Simulation summary

[r2SCAN+rVV10] monoclinic Zr2NbS6 (space group C2/m, No. 12): atomic volume = 21.6 Å³ per atom
[r2SCAN meta-GGA] tetragonal Ni9Pt2Cu (space group P4/mmm, No. 123): atomic volume = 11.5 Å³ per atom
[r2SCAN meta-GGA] tetragonal Na2BaCeF8 (space group I-4m2, No. 119): atomic volume = 15.4 Å³ per atom
[r2SCAN+rVV10] triclinic C9H11BBrF4FeO2Sb (space group P-1, No. 2): atomic volume = 11.3 Å³ per atom
[r2SCAN meta-GGA] tetragonal YPd15Bi4 (space group P4/mmm, No. 123): atomic volume = 17.2 Å³ per atom
[r2SCAN meta-GGA] orthorhombic LaRh3SiB (space group Cmcm, No. 63): atomic volume = 16.6 Å³ per atom
[r2SCAN meta-GGA] orthorhombic Au5Zn6Ga (space group Cmmm, No. 65): atomic volume = 15.7 Å³ per atom
[r2SCAN meta-GGA] hexagonal CeNiP (space group P6_3/mmc, No. 194): atomic volume = 18.0 Å³ per atom